trigonal NbWMn4 intermetallic (P-3m1); vdW-DF3-opt1; volume 12.4 Å³/atom